HSE06 hybrid DFT predicts that Ba24W6AsBrO48 in Fm-3m (NSP calculation) has a ρ of 6.52 g/cc.
r2SCAN+U gives CuMnVO4 in Cmcm a ρ of 4.79 g/cc and a formation energy ΔEcp relative to the most competing phases of 25 meV/atom.
r2SCAN meta-GGA predicts that LiGeF5 in C2/c has a ρ of 3.40 g/cc, a formation energy ΔEcp relative to the most competing phases of -11 meV/atom and an E_coh per atom of 4.19 eV atom⁻¹.
r2SCAN meta-GGA predicts that Cu3CrSe4 in P-43m has a ρ of 5.29 g/cc, a formation energy ΔEcp relative to the most competing phases of 45 meV/atom, an E_coh per atom of 3.54 eV atom⁻¹ and a DOS at EF of 0.29 per eV per atom.
r2SCAN meta-GGA gives AgHg2AlTe4 in I-42m a ρ of 6.57 g/cc, a formation energy ΔEcp relative to the most competing phases of 3 meV/atom and an E_coh per atom of 2.37 eV atom⁻¹.
r2SCAN meta-GGA predicts that CaAlO(BO3) in Ccc2 has a ρ of 2.61 g/cc, a formation energy ΔEcp relative to the most competing phases of 10 meV/atom and an E_coh per atom of 6.46 eV atom⁻¹.
r2SCAN+rVV10 predicts that Cd2Ga2S5 in R3m has a ρ of 4.45 g/cc, a formation energy ΔEcp relative to the most competing phases of 198 meV/atom, an E_coh per atom of 3.31 eV atom⁻¹ and a DOS at EF of 0.08 per eV per atom.
r2SCAN meta-GGA gives AlVMoO7 in Pnma a ρ of 3.38 g/cc, a formation energy ΔEcp relative to the most competing phases of 1 meV/atom and an E_coh per atom of 5.92 eV atom⁻¹.
r2SCAN+rVV10 predicts that alpha-Zn2V2O7 in C2/c has a ρ of 4.05 g/cc, a formation energy ΔEcp relative to the most competing phases of 2 meV/atom and an E_coh per atom of 5.26 eV atom⁻¹.
r2SCAN meta-GGA predicts that zircon-type hafnium silicate has a ρ of 6.95 g/cc and an E_coh per atom of 7.18 eV atom⁻¹. Experimentally, HfSiO4 (I41/amd) has a density of 7 g/cm³ (tetragonal, 298 K).
r2SCAN+rVV10 gives Au(SO3)Br in P-1 a ρ of 5.59 g/cc, a formation energy ΔEcp relative to the most competing phases of 178 meV/atom and an E_coh per atom of 3.46 eV atom⁻¹.
r2SCAN meta-GGA predicts that niobium iron antimonide half-Heusler has a ρ of 8.64 g/cc, a formation energy ΔEcp relative to the most competing phases of -17 meV/atom and an E_coh per atom of 4.79 eV atom⁻¹.
r2SCAN+rVV10 predicts that K3Au3Br8 in C2/c has a ρ of 5.29 g/cc, a formation energy ΔEcp relative to the most competing phases of 10 meV/atom and an E_coh per atom of 2.83 eV atom⁻¹.
r2SCAN meta-GGA gives Pm2Se3 in Pnma a ρ of 6.64 g/cc and a formation energy ΔEcp relative to the most competing phases of -83 meV/atom.
r2SCAN+rVV10 gives La4CoIn in F-43m a ρ of 7.04 g/cc, a formation energy ΔEcp relative to the most competing phases of 47 meV/atom, an E_coh per atom of 4.33 eV atom⁻¹ and a DOS at EF of 1.03 per eV per atom.
DFT (PBEsol) gives LaIr2B2C in I4/mmm a ρ of 11.96 g/cc, a formation energy ΔEcp relative to the most competing phases of 46 meV/atom and a DOS at EF of 0.38 per eV per atom.
r2SCAN+D4 predicts that germanium telluride (GeTe) in Pnma has a ρ of 5.79 g/cc and a formation energy ΔEcp relative to the most competing phases of 47 meV/atom. In experiments on GeTe (R3m), the density is 6.19 g/cm³ (298 K).
r2SCAN+U gives MgWF6 in R-3 a ρ of 5.00 g/cc and a formation energy ΔEcp relative to the most competing phases of -43 meV/atom.
r2SCAN+rVV10 gives Ag2HgGeTe4 in I-4 a ρ of 6.55 g/cc, a formation energy ΔEcp relative to the most competing phases of 7 meV/atom and an E_coh per atom of 2.73 eV atom⁻¹.
r2SCAN meta-GGA predicts that U2Au3Ga in C2/c has a ρ of 15.15 g/cc, a formation energy ΔEcp relative to the most competing phases of -29 meV/atom, an E_coh per atom of 4.51 eV atom⁻¹ and a DOS at EF of 0.61 per eV per atom.
r2SCAN+rVV10 predicts that CuGe2As3 in Cc has a ρ of 5.53 g/cc, a formation energy ΔEcp relative to the most competing phases of -8 meV/atom and an E_coh per atom of 3.63 eV atom⁻¹.
r2SCAN meta-GGA gives Ti5AgSn3 in P6_3/mcm a ρ of 7.01 g/cc, a formation energy ΔEcp relative to the most competing phases of 19 meV/atom, an E_coh per atom of 4.33 eV atom⁻¹ and a DOS at EF of 0.62 per eV per atom.
r2SCAN meta-GGA predicts that Er2UCo2 in C2/c has a ρ of 11.36 g/cc, a formation energy ΔEcp relative to the most competing phases of 4 meV/atom and a DOS at EF of 0.93 per eV per atom.
HSE06 hybrid DFT gives Na8Tl7Ni8FeF48 in P312 a ρ of 4.98 g/cc and a formation energy ΔEcp relative to the most competing phases of 15 meV/atom.